Task: estimate the DFT (PBEsol) result for Sn2Sb2Se5 (space group Cm, #8) (biaxial ε∥ = +1.6%, (001) plane).
Answer: longest distance from Se to its first shell of neighbours 3.178 Å and strain normal to the (001) plane -0.973 %

Task: estimate the PET-OMAD-S+D3(BJ) (machine-learned potential) result for Sc2Au2O3Se3 (space group C2) (-0.5% uniaxial strain along [100]).
Answer: energy relative to the unstrained cell 0.213 meV/atom and uniaxial stress, positive in tension -0.786 GPa

Task: estimate the DFT (PBEsol) result for Sr2TiRuO6 (space group P4/mmm, #123) (biaxial ε∥ = +2.4%, (001) plane).
Answer: lattice constant a 3.977 Å, lattice constant c 7.734 Å, density 5.703 g/cm³, mean distance to the nearest neighbour 2.113 Å, shortest distance from O to its first shell of neighbours 1.905 Å and longest distance from O to its first shell of neighbours 1.989 Å

Task: estimate the revTPSS result for ZrN (space group P63/mmc).
Answer: density of states within about 0.2 eV of the Fermi level 0.264 states/eV per atom

Q: What does GW (G0W0 from PBE) give for InGa3SeS3 (space group P3m1, #156) (uniaxial strain ε = -3% along [0001])?
A: The calculated band gap is 1.78 eV.

Q: What does DFT (r2SCAN) give for YMn2GeC (space group Cmcm, #63) (in the ferromagnetic phase)?
A: The density of states within about 0.4 eV of the Fermi level is 0.431 states/eV per atom, the spin polarisation near the Fermi level is -15.73 % and the largest spin moment on one atom is 2.046 μB.

Task: estimate the DFT (PBE) result for SrCaAl2O6 (space group P4/mmm, #123) (at 3 GPa).
Answer: change in volume -1.852 %

Task: estimate the PBE+U result for Ca2GdCo6Zn9 (space group P6/mmm, #191).
Answer: net magnetic moment 0.29 μB per atom

Task: estimate the DFT (PBE) result for MoVTe4 (space group P-6m2, #187) (biaxial ε∥ = +1.5%, (0001) plane).
Answer: net magnetic moment 0.14 μB per atom

Task: estimate the rVV10 result for ZnGe2SnO5 (space group P3m1, #156).
Answer: formation energy -1.26 eV per atom

Task: estimate the DFT (PBEsol) result for Mg3Na2P2S (space group P4/mmm, #123) (biaxial ε∥ = -2.4%, (001) plane).
Answer: volume 18.0 Å³ per atom

Task: estimate the DFT (PBE) result for lonsdaleite (C) (space group P63/mmc).
Answer: calculated band gap 3.40 eV
As measured, C (diamond, Fd-3m) has a band gap of 5.48 eV (298 K).